Calculated properties

NiCuAl2 (P4/mmm, tetragonal), using the PtCuAl2 cell parameters by PBEsol → DOS within ~0.2 eV of EF 0.252 states/eV per atom, Fermi-surface average of vF 9.089 10⁵ m/s, maximum spin magnetic moment on a single atom 0.000 μ_B, direction-averaged ωp 6.799 eV, basal-plane Drude plasma energy ħω_p 6.567 eV, intraband plasma frequency ωp (E ∥ c) 7.241 eV
MgPd (Pm-3m, cubic), using the MgAu cell parameters by optB88-vdW → DOS within ~0.2 eV of EF 0.469 states/eV per atom, Fermi-surface average of vF 8.154 10⁵ m/s, direction-averaged ωp 7.522 eV, directionally averaged resistivity–mean free path product 8.497 10⁻¹⁶ Ω m²